Ca4GaP in P4/mmm, Al substituting for Ga, 12.5% Al
functional: HSE06
density of states within about 0.4 eV of the Fermi level: 0.298 states/eV per atom